Relaxed structures from a DFT study of the reaction N-H* + Ta(OEt)5 → N-Ta(OEt)4* + EtOH (first ligand exchange) on β-Si3N4(0001) with 6.0 NH2 and 6.0 NH per nm²

They can include metastable forms, forms that only their symmetry keeps from distorting, and reference structures, such as a clean host or a free molecule. Many lattices were held, and may come from another functional. Learned potentials proposed many of the starting structures, and made any amorphous part.

A slab (10 C, 70 H, 69 N, 5 O, 45 Si and 1 Ta atoms), relaxed in r2SCAN+rVV10 with the first 60 atoms held:
200
Lattice="13.1581 0 0 -6.5791 11.3953 0 0 0 27.5" pbc="T T F"
H 10.907 0.976 6
H 6.859 1.361 6
H 1.971 1.461 6
H 4.328 4.775 6
H 0.28 5.159 6
H 8.55 5.26 6
H -2.251 8.573 6
H 6.859 8.958 6
H 1.971 9.058 6
H 4.546 1.866 6.36
H -0.657 2.727 6.36
H 9.268 3.005 6.359
H -2.033 5.664 6.36
H 5.922 6.525 6.36
H 2.69 6.803 6.359
H 4.546 9.463 6.36
H -0.657 10.323 6.36
H -3.89 10.602 6.359
N 8.772 0 7.197
Si 10.487 0.212 7.197
Si 7.731 1.378 7.197
Si 1.52 2.207 7.197
N -0.203 2.392 7.197
N 4.609 2.426 7.197
N 8.752 2.779 7.197
N 2.193 3.798 7.197
Si 3.908 4.011 7.197
Si 1.152 5.177 7.197
Si 8.099 6.006 7.197
N -1.97 6.225 7.197
N 6.376 6.19 7.197
N 2.173 6.577 7.197
N -4.386 7.597 7.197
Si -2.672 7.809 7.197
Si 7.731 8.975 7.197
Si 1.52 9.804 7.197
N -0.203 9.989 7.197
N 4.609 10.023 7.197
N -4.406 10.375 7.197
N 4.386 0 8.649
N 10.985 1.02 8.649
N 1.97 1.372 8.649
N 6.782 1.406 8.649
Si 5.059 1.591 8.649
Si -1.152 2.42 8.649
Si 9.251 3.586 8.649
N -2.193 3.798 8.649
N 4.406 4.818 8.649
N 0.203 5.205 8.649
N 8.549 5.171 8.649
Si -1.52 5.39 8.649
Si 5.427 6.218 8.649
Si 2.672 7.384 8.649
N 4.386 7.597 8.649
N -2.173 8.617 8.649
N 1.97 8.969 8.649
N 6.782 9.003 8.649
Si 5.059 9.188 8.649
Si -1.152 10.017 8.649
Si -3.908 11.183 8.649
N 8.772 0.001 10.124
Si 10.491 0.2 10.1
Si 7.737 1.389 10.101
Si 1.512 2.209 10.1
N -0.217 2.396 10.1
N 4.617 2.411 10.093
N 8.758 2.792 10.094
N 2.192 3.801 10.122
Si 3.914 3.997 10.101
Si 1.159 5.189 10.1
Si 8.082 6.009 10.099
N -1.961 6.211 10.095
N 6.358 6.191 10.094
N 2.176 6.594 10.1
N -4.386 7.598 10.128
Si -2.666 7.798 10.1
Si 7.738 8.989 10.102
Si 1.506 9.806 10.1
N -0.219 9.988 10.094
N 4.618 10.011 10.094
N -4.399 10.391 10.096
N 4.406 4.798 11.549
N 10.981 1.005 11.556
N 1.972 1.388 11.551
N 6.795 1.419 11.554
Si 5.074 1.585 11.556
Si -1.167 2.406 11.554
Si 9.24 3.605 11.552
N 10.96 3.797 11.65
N 0.214 5.215 11.562
N 8.533 5.18 11.551
Si -1.508 5.382 11.553
Si 5.408 6.201 11.555
Si 2.662 7.408 11.561
N 4.381 7.595 11.649
N -2.165 8.596 11.554
N 1.957 8.982 11.552
N 6.795 9.016 11.555
Si 5.076 9.179 11.553
Si -1.159 10.002 11.558
Si -3.91 11.202 11.558
N -2.189 11.391 11.65
N -0.149 2.399 12.927
N 4.57 2.454 12.933
N 8.744 2.732 12.937
N -2.028 6.242 12.943
N 6.418 6.211 12.929
N -0.153 10 12.941
N 4.572 10.045 12.937
N -4.411 10.329 12.941
Si 10.475 0.213 13.01
Si 7.718 1.364 13.019
Si 1.547 2.208 13.021
Si 3.91 4.027 13.027
Si 1.177 5.163 13.004
Si 8.106 6.014 13.009
N 2.148 6.552 12.954
Si -2.687 7.828 13.014
Si 7.72 8.963 13.02
Si 1.544 9.805 13.022
N 8.773 0.009 13.166
N 2.195 3.802 13.158
N -4.388 7.599 13.171
H 4.171 1.831 13.636
H 9.479 2.74 13.641
H -2.513 5.619 13.594
H 6.062 6.857 13.633
H 4.14 9.41 13.612
H -3.66 10.293 13.632
H -0.505 10.664 13.632
H 2.872 6.568 13.673
H -0.677 2.48 13.788
H -0.539 5.985 14.274
N 10.957 1.063 14.449
N 6.729 1.291 14.429
N 2.092 1.408 14.44
N 4.341 4.897 14.422
N 8.671 5.185 14.417
N -2.24 8.714 14.424
N 6.724 8.875 14.429
N 2.147 9.013 14.427
H -0.377 4.398 14.525
N 0.167 5.262 14.476
H 1.794 0.457 14.605
H 6.059 2.029 14.595
H 8.308 4.257 14.589
H 5.299 5.104 14.648
H -1.248 8.853 14.567
H 6.034 9.599 14.572
H 11.9 0.909 14.784
H 1.714 8.158 14.754
H 10.311 0.954 15.221
H 3.706 4.884 15.214
H 2.231 9.645 15.214
H 7.185 0.992 15.28
H 1.992 1.992 15.262
H 8.671 5.742 15.262
H -2.663 8.345 15.268
H 7.212 8.647 15.285
H 10.412 3.641 15.656
H 4.291 7.456 15.9
H -0.122 9.994 15.971
O 0.608 3.477 16.569
O 2.528 5.541 16.593
O 0.469 7.398 16.557
C 10.487 3.46 16.731
Ta 0.597 5.442 16.736
H 11.317 2.773 16.902
C 3.984 7.441 16.95
H 0.604 1.468 16.951
O -1.338 5.465 16.976
C 0.01 9.737 17.024
H 9.557 2.987 17.066
H -1.399 8.094 17.065
H 3.137 8.122 17.066
H 2.974 2.322 17.19
H 4.445 5.357 17.281
C -0.339 8.285 17.293
H 1.051 9.936 17.3
H 9.819 5.411 17.36
C 3.587 6.04 17.376
C 0.825 2.417 17.465
C -2.45 4.769 17.464
H 4.816 7.802 17.563
H -0.633 10.394 17.618
C 2.246 2.4 18.003
H 0.117 2.493 18.306
H 3.271 6.03 18.429
H -0.213 8.082 18.368
H -2.329 4.577 18.541
H 2.449 3.321 18.554
O 0.825 5.445 18.641
H 2.386 1.547 18.675
H -0.926 6.085 19.514
C 0.064 5.698 19.797
H -0.628 3.675 20.107
H 0.57 6.484 20.374
C -0.077 4.45 20.646
H 0.906 4.051 20.908
H -0.618 4.678 21.569

A slab (8 C, 64 H, 69 N, 4 O, 45 Si and 1 Ta atoms), relaxed in r2SCAN+rVV10 with the first 60 atoms held:
191
Lattice="13.1581 0 0 -6.5791 11.3953 0 0 0 27.5" pbc="T T F"
H 10.907 0.976 6
H 6.859 1.361 6
H 1.971 1.461 6
H 4.328 4.775 6
H 0.28 5.159 6
H 8.55 5.26 6
H -2.251 8.573 6
H 6.859 8.958 6
H 1.971 9.058 6
H 4.546 1.866 6.36
H -0.657 2.727 6.36
H 9.269 3.005 6.359
H -2.033 5.664 6.36
H 5.922 6.525 6.36
H 2.689 6.803 6.359
H 4.546 9.463 6.36
H -0.657 10.323 6.36
H -3.89 10.602 6.359
N 8.772 0 7.197
Si 10.487 0.212 7.197
Si 7.731 1.379 7.197
Si 1.52 2.207 7.197
N -0.203 2.392 7.197
N 4.609 2.426 7.197
N 8.752 2.779 7.197
N 2.193 3.798 7.197
Si 3.908 4.011 7.197
Si 1.152 5.177 7.197
Si 8.099 6.006 7.197
N -1.97 6.225 7.197
N 6.376 6.191 7.197
N 2.173 6.577 7.197
N -4.386 7.597 7.197
Si -2.672 7.809 7.197
Si 7.731 8.975 7.197
Si 1.52 9.804 7.197
N -0.203 9.989 7.197
N 4.609 10.023 7.197
N -4.406 10.375 7.197
N 4.386 0 8.649
N 10.985 1.02 8.649
N 1.97 1.372 8.649
N 6.783 1.406 8.649
Si 5.059 1.591 8.649
Si -1.152 2.42 8.649
Si 9.251 3.586 8.649
N -2.193 3.799 8.649
N 4.406 4.818 8.649
N 0.203 5.205 8.649
N 8.549 5.171 8.649
Si -1.52 5.389 8.649
Si 5.427 6.218 8.649
Si 2.672 7.384 8.649
N 4.386 7.597 8.649
N -2.173 8.617 8.649
N 1.97 8.969 8.649
N 6.782 9.003 8.649
Si 5.059 9.188 8.649
Si -1.152 10.017 8.649
Si -3.908 11.183 8.649
Si 10.492 0.2 10.101
Si 7.739 1.391 10.101
Si 1.505 2.208 10.101
N -0.219 2.392 10.095
N 4.615 2.413 10.093
N 8.762 2.792 10.093
N 2.192 3.799 10.131
Si 3.913 3.997 10.1
Si 1.159 5.19 10.101
Si 8.086 6.007 10.101
N -1.961 6.212 10.094
N 6.361 6.189 10.094
N 2.183 6.59 10.096
N -4.386 7.598 10.131
Si -2.665 7.798 10.102
Si 7.738 8.988 10.101
Si 1.505 9.804 10.101
N -0.22 9.987 10.095
N 4.616 10.008 10.095
N -4.401 10.391 10.094
N 2.192 11.393 10.128
N 4.384 0.001 11.642
N 10.99 1.001 11.554
N 1.951 1.378 11.556
N 6.795 1.425 11.551
Si 5.077 1.585 11.553
Si -1.163 2.406 11.557
Si 9.249 3.603 11.555
N -2.189 3.8 11.646
N 4.41 4.8 11.554
N 0.218 5.229 11.558
N 8.533 5.176 11.555
Si -1.504 5.388 11.557
Si 5.419 6.203 11.555
Si 2.671 7.399 11.556
N 4.388 7.594 11.649
N -2.171 8.6 11.556
N 1.948 8.968 11.558
N 6.794 9.017 11.555
Si 5.075 9.182 11.555
Si -1.167 10.006 11.555
Si -3.913 11.201 11.554
N -0.159 2.416 12.939
N 4.562 2.447 12.933
N 8.758 2.728 12.934
N 6.423 6.218 12.938
N -2.019 6.253 12.937
N -0.166 10.019 12.934
N 4.555 10.048 12.934
N -4.405 10.326 12.937
Si 10.471 0.228 13.016
Si 7.717 1.374 13.02
Si 1.536 2.209 13.019
Si 3.9 4.015 13.013
Si 1.144 5.162 13.02
Si 8.119 6.008 13.018
N 2.195 6.523 12.956
Si -2.68 7.828 13.022
Si 7.726 8.964 13.016
Si 1.525 9.823 13.007
N 8.765 0.006 13.162
N 2.193 3.8 13.18
N -4.388 7.599 13.179
H 4.161 1.814 13.626
H 9.512 2.679 13.621
H -0.505 3.084 13.629
H -2.442 5.62 13.618
H 3 6.385 13.577
H 6.085 6.903 13.615
H -3.643 10.274 13.615
H -0.512 10.671 13.64
H 4.205 9.421 13.656
H 1.942 7.952 14.277
N 10.905 1.109 14.433
N 6.734 1.306 14.427
N 2.101 1.379 14.428
N 4.335 4.926 14.413
N 0.132 5.096 14.416
N 8.677 5.174 14.426
N -2.264 8.724 14.435
N 6.729 8.903 14.429
N 1.993 8.969 14.446
H -0.545 5.84 14.525
H 1.783 0.427 14.556
H 11.889 1.285 14.587
H 6.078 2.058 14.585
H 8.36 4.222 14.555
H 5.312 5.149 14.551
H 6.083 9.665 14.589
H -1.299 8.939 14.653
H 10.454 0.742 15.264
H 7.241 1.047 15.268
H 2.017 1.914 15.283
H 3.896 4.626 15.273
H 0.62 4.911 15.283
H 8.608 5.706 15.284
H -2.759 8.431 15.267
H 7.233 8.672 15.276
H 5.152 7.531 15.959
H -1.761 11.043 15.989
H 9.459 2.56 16.291
Ta 1.783 9.536 16.308
O -0.116 9.893 16.325
O 8.575 0.046 16.608
H 3.711 6.728 16.598
H -0.283 7.101 16.569
C -1.073 10.8 16.809
C 4.638 7.232 16.877
O 3.572 9.396 17.031
H 6.015 0.337 17.099
C 9.094 2.296 17.288
H 1.351 5.307 17.304
O 1.456 7.936 17.32
H 8.035 2.565 17.352
H 5.272 6.52 17.419
H 10.351 0.54 17.517
C 0.28 7.167 17.51
C 9.288 0.817 17.558
C 4.33 8.441 17.737
H -2.343 9.302 17.709
H 9.644 2.888 18.024
C 0.663 5.788 18.006
C -1.837 10.23 17.989
H -0.224 5.156 18.113
H 5.259 8.924 18.073
H -0.367 7.67 18.239
H -2.591 10.943 18.334
H 8.934 0.57 18.569
H 3.773 8.132 18.633
H -1.162 10.012 18.822
H 1.168 5.852 18.973

A slab (8 C, 64 H, 69 N, 4 O, 45 Si and 1 Ta atoms), relaxed in r2SCAN+rVV10 with the first 60 atoms held:
191
Lattice="13.1581 0 0 -6.5791 11.3953 0 0 0 27.5" pbc="T T F"
H 10.907 0.976 6
H 6.859 1.361 6
H 1.971 1.461 6
H 4.328 4.775 6
H 0.28 5.159 6
H 8.55 5.26 6
H -2.251 8.573 6
H 6.859 8.958 6
H 1.971 9.058 6
H 4.546 1.866 6.36
H -0.657 2.727 6.36
H 9.269 3.005 6.359
H -2.033 5.664 6.36
H 5.922 6.525 6.36
H 2.689 6.803 6.359
H 4.546 9.463 6.36
H -0.657 10.323 6.36
H -3.89 10.602 6.359
N 8.772 0 7.197
Si 10.487 0.212 7.197
Si 7.731 1.379 7.197
Si 1.52 2.207 7.197
N -0.203 2.392 7.197
N 4.609 2.426 7.197
N 8.752 2.779 7.197
N 2.193 3.798 7.197
Si 3.908 4.011 7.197
Si 1.152 5.177 7.197
Si 8.099 6.006 7.197
N -1.97 6.225 7.197
N 6.376 6.191 7.197
N 2.173 6.577 7.197
N -4.386 7.597 7.197
Si -2.672 7.809 7.197
Si 7.731 8.975 7.197
Si 1.52 9.804 7.197
N -0.203 9.989 7.197
N 4.609 10.023 7.197
N -4.406 10.375 7.197
N 4.386 0 8.649
N 10.985 1.02 8.649
N 1.97 1.372 8.649
N 6.783 1.406 8.649
Si 5.059 1.591 8.649
Si -1.152 2.42 8.649
Si 9.251 3.586 8.649
N -2.193 3.799 8.649
N 4.406 4.818 8.649
N 0.203 5.205 8.649
N 8.549 5.171 8.649
Si -1.52 5.389 8.649
Si 5.427 6.218 8.649
Si 2.672 7.384 8.649
N 4.386 7.597 8.649
N -2.173 8.617 8.649
N 1.97 8.969 8.649
N 6.782 9.003 8.649
Si 5.059 9.188 8.649
Si -1.152 10.017 8.649
Si -3.908 11.183 8.649
Si 10.492 0.2 10.101
Si 7.739 1.391 10.101
Si 1.505 2.208 10.102
N -0.219 2.392 10.095
N 4.615 2.413 10.092
N 8.762 2.792 10.093
N 2.191 3.799 10.131
Si 3.913 3.998 10.099
Si 1.159 5.19 10.103
Si 8.086 6.007 10.101
N -1.961 6.212 10.094
N 6.361 6.189 10.094
N 2.183 6.591 10.097
N -4.387 7.597 10.13
Si -2.665 7.797 10.101
Si 7.738 8.988 10.101
Si 1.505 9.804 10.101
N -0.22 9.987 10.094
N 4.616 10.009 10.095
N -4.402 10.391 10.094
N 2.192 11.394 10.129
N 4.383 0 11.641
N 10.99 1.001 11.554
N 1.95 1.379 11.557
N 6.794 1.426 11.551
Si 5.076 1.585 11.552
Si -1.162 2.406 11.557
Si 9.25 3.602 11.554
N -2.189 3.799 11.645
N 4.409 4.8 11.554
N 0.219 5.23 11.56
N 8.533 5.175 11.554
Si -1.503 5.387 11.556
Si 5.418 6.203 11.554
Si 2.671 7.4 11.557
N 4.388 7.594 11.649
N -2.171 8.599 11.554
N 1.948 8.969 11.559
N 6.793 9.017 11.555
Si 5.074 9.183 11.555
Si -1.168 10.006 11.554
Si -3.914 11.201 11.555
N -0.158 2.418 12.94
N 4.558 2.447 12.93
N 8.758 2.73 12.934
N 6.423 6.217 12.937
N -2.019 6.25 12.936
N -0.166 10.022 12.932
N 4.552 10.048 12.933
N -4.405 10.325 12.937
Si 10.47 0.229 13.016
Si 7.715 1.377 13.021
Si 1.537 2.212 13.02
Si 3.899 4.016 13.012
Si 1.145 5.166 13.024
Si 8.118 6.006 13.018
N 2.195 6.527 12.958
Si -2.682 7.824 13.017
Si 7.725 8.962 13.016
Si 1.524 9.825 13.007
N 8.763 0.01 13.164
N 2.193 3.803 13.182
N 8.769 7.597 13.178
H 4.162 1.814 13.626
H 9.512 2.678 13.62
H -0.508 3.081 13.632
H -2.439 5.618 13.619
H 2.999 6.392 13.58
H 6.086 6.902 13.615
H -3.642 10.27 13.614
H -0.512 10.672 13.639
H 4.202 9.421 13.655
H 1.94 7.97 14.316
N 10.91 1.107 14.432
N 6.725 1.321 14.426
N 2.102 1.379 14.429
N 4.341 4.922 14.412
N 0.139 5.106 14.427
N 8.677 5.174 14.426
N -2.259 8.72 14.425
N 6.726 8.898 14.427
H 5.318 5.146 14.545
H -0.535 5.853 14.536
N 1.991 8.989 14.457
H 1.784 0.426 14.552
H 11.895 1.275 14.586
H 6.084 2.088 14.573
H 8.366 4.22 14.556
H -1.293 8.945 14.626
H 6.08 9.66 14.588
H 10.452 0.743 15.26
H 7.237 1.074 15.268
H 2.017 1.911 15.286
H 3.904 4.626 15.274
H 0.638 4.932 15.29
H 8.611 5.706 15.284
H -2.748 8.433 15.263
H 7.228 8.665 15.275
H 5.055 7.533 15.933
H -1.757 11.179 15.893
O -0.122 10.025 16.245
H 9.661 2.611 16.278
Ta 1.76 9.635 16.295
O 8.665 0.135 16.54
H 3.55 6.774 16.472
H -0.39 7.302 16.576
C -1.274 10.66 16.732
C 4.491 7.212 16.813
O 3.525 9.41 17.053
H -1.978 9.894 17.089
C 9.169 2.385 17.228
H 8.121 2.689 17.153
H 5.065 6.437 17.334
O 1.353 8.09 17.373
H 6.292 1.025 17.504
C 0.115 7.421 17.545
C 9.279 0.908 17.554
H 1.046 5.479 17.572
H 10.329 0.597 17.651
C 4.211 8.384 17.732
C 5.613 0.242 17.849
H 9.643 2.98 18.014
H 5.149 8.804 18.122
H 4.69 0.713 18.2
C 0.363 6.072 18.187
H -0.543 8.031 18.18
H -0.574 5.518 18.296
H 8.792 0.7 18.518
H 3.608 8.055 18.59
H -0.499 11.124 18.697
H 0.819 6.193 19.173

A slab (8 C, 64 H, 69 N, 4 O, 45 Si and 1 Ta atoms), relaxed in r2SCAN+rVV10 with the first 60 atoms held:
191
Lattice="13.1581 0 0 -6.5791 11.3953 0 0 0 27.5" pbc="T T F"
H 10.907 0.976 6
H 6.859 1.361 6
H 1.971 1.461 6
H 4.328 4.775 6
H 0.28 5.159 6
H 8.55 5.26 6
H -2.251 8.573 6
H 6.859 8.958 6
H 1.971 9.058 6
H 4.546 1.866 6.36
H -0.657 2.727 6.36
H 9.269 3.005 6.359
H -2.033 5.664 6.36
H 5.922 6.525 6.36
H 2.689 6.803 6.359
H 4.546 9.463 6.36
H -0.657 10.323 6.36
H -3.89 10.602 6.359
N 8.772 0 7.197
Si 10.487 0.212 7.197
Si 7.731 1.379 7.197
Si 1.52 2.207 7.197
N -0.203 2.392 7.197
N 4.609 2.426 7.197
N 8.752 2.779 7.197
N 2.193 3.798 7.197
Si 3.908 4.011 7.197
Si 1.152 5.177 7.197
Si 8.099 6.006 7.197
N -1.97 6.225 7.197
N 6.376 6.191 7.197
N 2.173 6.577 7.197
N -4.386 7.597 7.197
Si -2.672 7.809 7.197
Si 7.731 8.975 7.197
Si 1.52 9.804 7.197
N -0.203 9.989 7.197
N 4.609 10.023 7.197
N -4.406 10.375 7.197
N 4.386 0 8.649
N 10.985 1.02 8.649
N 1.97 1.372 8.649
N 6.783 1.406 8.649
Si 5.059 1.591 8.649
Si -1.152 2.42 8.649
Si 9.251 3.586 8.649
N -2.193 3.799 8.649
N 4.406 4.818 8.649
N 0.203 5.205 8.649
N 8.549 5.171 8.649
Si -1.52 5.389 8.649
Si 5.427 6.218 8.649
Si 2.672 7.384 8.649
N 4.386 7.597 8.649
N -2.173 8.617 8.649
N 1.97 8.969 8.649
N 6.782 9.003 8.649
Si 5.059 9.188 8.649
Si -1.152 10.017 8.649
Si -3.908 11.183 8.649
Si 10.492 0.2 10.101
Si 7.739 1.391 10.101
Si 1.505 2.208 10.101
N -0.219 2.392 10.095
N 4.615 2.413 10.093
N 8.762 2.792 10.094
N 2.192 3.799 10.131
Si 3.913 3.998 10.1
Si 1.159 5.189 10.101
Si 8.086 6.007 10.101
N -1.961 6.212 10.094
N 6.361 6.189 10.094
N 2.184 6.589 10.095
N -4.386 7.598 10.129
Si -2.665 7.797 10.102
Si 7.738 8.988 10.101
Si 1.504 9.804 10.1
N -0.22 9.987 10.094
N 4.616 10.009 10.095
N -4.401 10.391 10.094
N 2.192 11.393 10.128
N 4.384 0.001 11.641
N 10.991 1.001 11.554
N 1.951 1.378 11.556
N 6.795 1.425 11.551
Si 5.078 1.585 11.553
Si -1.163 2.406 11.558
Si 9.248 3.602 11.555
N -2.19 3.799 11.646
N 4.411 4.8 11.555
N 0.218 5.228 11.558
N 8.533 5.175 11.555
Si -1.504 5.387 11.557
Si 5.419 6.203 11.555
Si 2.672 7.399 11.554
N 4.389 7.595 11.649
N -2.17 8.6 11.555
N 1.948 8.967 11.556
N 6.795 9.018 11.556
Si 5.075 9.184 11.556
Si -1.168 10.006 11.554
Si -3.912 11.201 11.554
N -0.158 2.416 12.94
N 4.565 2.446 12.935
N 8.754 2.73 12.936
N 6.423 6.218 12.939
N -2.019 6.252 12.937
N -0.166 10.021 12.934
N 4.558 10.051 12.936
N -4.403 10.327 12.937
Si 10.47 0.23 13.018
Si 7.717 1.373 13.02
Si 1.536 2.209 13.019
Si 3.901 4.014 13.013
Si 1.146 5.161 13.019
Si 8.119 6.008 13.018
N 2.198 6.522 12.954
Si -2.68 7.827 13.021
Si 7.727 8.965 13.016
Si 1.525 9.824 13.003
N 8.766 0.005 13.156
N 2.194 3.8 13.178
N -4.388 7.599 13.177
H 4.159 1.813 13.625
H 9.509 2.677 13.622
H -0.504 3.084 13.631
H -2.443 5.619 13.618
H 3.003 6.382 13.574
H 6.086 6.903 13.617
H -3.641 10.274 13.615
H -0.509 10.68 13.634
H 4.208 9.423 13.658
H 1.932 7.939 14.239
N 10.891 1.12 14.432
N 6.74 1.295 14.43
N 2.104 1.38 14.428
N 4.334 4.925 14.414
N 0.137 5.101 14.419
N 8.681 5.177 14.425
N -2.261 8.72 14.434
N 6.732 8.902 14.431
N 1.99 8.953 14.432
H -0.539 5.847 14.521
H 1.786 0.428 14.555
H 11.87 1.305 14.603
H 6.082 2.041 14.603
H 8.374 4.222 14.556
H 5.31 5.146 14.555
H -1.292 8.924 14.647
H 6.088 9.666 14.593
H 10.417 0.781 15.261
H 7.244 1.012 15.265
H 2.018 1.915 15.283
H 3.893 4.62 15.272
H 0.637 4.937 15.283
H 8.611 5.711 15.282
H -2.746 8.414 15.268
H 7.242 8.676 15.276
H 5.206 7.505 16.018
H -1.743 10.966 15.957
Ta 1.772 9.458 16.306
O -0.126 9.805 16.382
H 3.77 6.659 16.608
O 1.994 11.367 16.577
H -0.343 6.976 16.654
C -1.084 10.741 16.806
C 4.674 7.185 16.918
O 3.553 9.322 17.048
H 6.007 0.28 17.081
H 9.317 1.778 17.151
O 1.454 7.81 17.241
H 1.277 5.174 17.379
C 9.29 0.743 17.518
H 5.311 6.49 17.476
H 10.322 0.368 17.572
C 0.282 7.081 17.552
H -2.397 9.286 17.712
C 4.307 8.381 17.775
C -1.892 10.22 17.977
C 0.668 5.724 18.103
H 5.212 8.884 18.146
H -0.222 5.13 18.329
H -0.308 7.641 18.29
H -2.653 10.95 18.269
H 3.727 8.052 18.649
H 7.609 1.032 18.846
H -1.25 10.027 18.842
C 8.644 0.682 18.888
H 1.258 5.836 19.016
H 2.071 11.05 19.264
H 9.192 1.307 19.599

A slab (8 C, 64 H, 69 N, 4 O, 45 Si and 1 Ta atoms), relaxed in r2SCAN+rVV10 with the first 60 atoms held:
191
Lattice="13.1581 0 0 -6.5791 11.3953 0 0 0 27.5" pbc="T T F"
H 10.907 0.976 6
H 6.859 1.361 6
H 1.971 1.461 6
H 4.328 4.775 6
H 0.28 5.159 6
H 8.55 5.26 6
H -2.251 8.573 6
H 6.859 8.958 6
H 1.971 9.058 6
H 4.546 1.866 6.36
H -0.657 2.727 6.36
H 9.268 3.005 6.359
H -2.033 5.664 6.36
H 5.922 6.525 6.36
H 2.69 6.803 6.359
H 4.546 9.463 6.36
H -0.657 10.323 6.36
H -3.89 10.602 6.359
N 8.772 0 7.197
Si 10.487 0.212 7.197
Si 7.731 1.378 7.197
Si 1.52 2.207 7.197
N -0.203 2.392 7.197
N 4.609 2.426 7.197
N 8.752 2.779 7.197
N 2.193 3.798 7.197
Si 3.908 4.011 7.197
Si 1.152 5.177 7.197
Si 8.099 6.006 7.197
N -1.97 6.225 7.197
N 6.376 6.19 7.197
N 2.173 6.577 7.197
N -4.386 7.597 7.197
Si -2.672 7.809 7.197
Si 7.731 8.975 7.197
Si 1.52 9.804 7.197
N -0.203 9.989 7.197
N 4.609 10.023 7.197
N -4.406 10.375 7.197
N 4.386 0 8.649
N 10.985 1.02 8.649
N 1.97 1.372 8.649
N 6.782 1.406 8.649
Si 5.059 1.591 8.649
Si -1.152 2.42 8.649
Si 9.251 3.586 8.649
N -2.193 3.798 8.649
N 4.406 4.818 8.649
N 0.203 5.205 8.649
N 8.549 5.171 8.649
Si -1.52 5.39 8.649
Si 5.427 6.218 8.649
Si 2.672 7.384 8.649
N 4.386 7.597 8.649
N -2.173 8.617 8.649
N 1.97 8.969 8.649
N 6.782 9.003 8.649
Si 5.059 9.188 8.649
Si -1.152 10.017 8.649
Si -3.908 11.183 8.649
Si 10.492 0.201 10.104
Si 7.739 1.391 10.102
Si 1.504 2.207 10.102
N -0.221 2.39 10.096
N 4.617 2.414 10.093
N 8.763 2.791 10.094
N 2.192 3.798 10.131
Si 3.913 3.997 10.1
Si 1.159 5.188 10.1
Si 8.087 6.006 10.102
N -1.962 6.212 10.094
N 6.361 6.189 10.094
N 2.184 6.588 10.093
N -4.387 7.598 10.131
Si -2.665 7.798 10.102
Si 7.738 8.988 10.102
Si 1.503 9.804 10.101
N -0.22 9.989 10.094
N 4.616 10.009 10.096
N -4.401 10.391 10.095
N 2.193 11.393 10.132
Si 2.673 7.399 11.549
N 4.382 0.005 11.64
N 10.988 0.998 11.561
N 1.948 1.377 11.557
N 6.798 1.425 11.553
Si 5.081 1.588 11.554
Si -1.165 2.404 11.56
Si 9.248 3.6 11.557
N -2.19 3.798 11.646
N 4.409 4.802 11.553
N 0.218 5.227 11.556
N 8.534 5.175 11.555
Si -1.505 5.385 11.556
Si 5.421 6.203 11.555
N 4.39 7.595 11.649
N -2.169 8.601 11.556
N 1.941 8.965 11.558
N 6.795 9.019 11.558
Si 5.076 9.184 11.557
Si -1.172 10.01 11.55
Si -3.914 11.202 11.555
N -0.158 2.421 12.941
N 4.564 2.453 12.932
N 8.756 2.725 12.935
N 6.425 6.216 12.938
N -2.017 6.251 12.936
N 2.204 6.513 12.945
N -0.174 10.035 12.932
N 4.547 10.044 12.936
N -4.4 10.325 12.938
Si 10.467 0.228 13.027
Si 7.717 1.373 13.029
Si 1.536 2.209 13.021
Si 3.899 4.017 13.012
Si 1.145 5.157 13.016
Si 8.121 6.006 13.02
Si -2.678 7.825 13.021
Si 7.729 8.963 13.018
Si 1.514 9.822 13.008
N 2.194 3.799 13.178
N -4.384 7.598 13.182
N 2.181 11.394 13.179
H 4.173 1.82 13.629
H 9.502 2.683 13.632
H -0.505 3.09 13.63
H -2.432 5.618 13.621
H 3.01 6.368 13.562
H 6.089 6.899 13.618
H -3.641 10.277 13.619
H -0.516 10.714 13.614
H 4.195 9.412 13.651
H 1.898 7.886 14.143
N 10.903 1.11 14.442
N 6.729 1.322 14.423
N 2.102 1.38 14.429
N 4.33 4.934 14.413
N 0.142 5.107 14.418
N 8.682 5.177 14.427
N -2.234 8.721 14.43
N 1.944 8.889 14.408
N 6.729 8.897 14.426
H -0.513 5.869 14.532
H 1.786 0.428 14.562
H 11.886 1.31 14.566
H 6.081 2.067 14.622
H 8.377 4.224 14.572
H 5.309 5.131 14.571
H -1.25 8.908 14.574
H 6.081 9.659 14.58
H 7.084 0.845 15.243
H 10.503 0.688 15.275
H 2.027 1.917 15.284
H 3.859 4.657 15.264
H 0.642 4.926 15.279
H 8.646 5.715 15.283
H -2.66 8.387 15.286
H 7.226 8.665 15.276
H 4.529 7.51 15.563
H -1.527 11.057 16.038
Ta 1.782 9.213 16.318
O 0.411 10.581 16.463
H -1.388 6.244 16.588
C 4.385 7.739 16.628
H 4.852 8.718 16.816
O 3.068 10.58 16.76
O 2.999 7.817 16.906
C -0.914 10.765 16.902
H 1.089 6.144 17.104
O 0.437 8.1 17.134
H 4.573 5.698 17.303
H 6.103 6.592 17.251
H -1.294 9.804 17.277
C 5.036 6.672 17.483
H 8.781 0.854 17.574
H 5.979 1.388 17.603
C -1.017 6.263 17.616
H 10.555 0.775 17.662
C 0.402 6.792 17.665
C 9.635 0.184 17.759
C 5.597 0.435 17.979
H -1.064 5.245 18.015
H -1.682 6.898 18.208
H 4.563 0.584 18.306
H 4.928 6.907 18.545
H 0.766 6.816 18.701
H 6.193 0.146 18.849
C 2.961 10.973 19.145
H 3.795 10.29 19.323
H 2.028 10.409 19.254
H 9.554 0.356 19.913
